First-principles data

formula	space group	case	theory	remark	direct MPE hole capture cross section at 300 K (initial charge +1) [cm²]
wurtzite AlN	P63mc, hexagonal	substitutional Ir on the Al site, net spin 0 μB at charge +2 and 1 μB at charge +1	r2SCAN + one-dimensional multiphonon theory with HSE06 coupling	other routes probably dominate; such values missed their lab check badly, and real capture can be far faster	4.7e-22